First-principles data

[DFT (r2SCAN)] HfZr2TiSO7 (space group C2, #5) (remark: doubtful: it includes the strain energy of another functional's geometry): excess enthalpy over a mechanical mixture of C222 HfZr2TiO8 and C222 HfZr2TiS8 = 145.2 meV per atom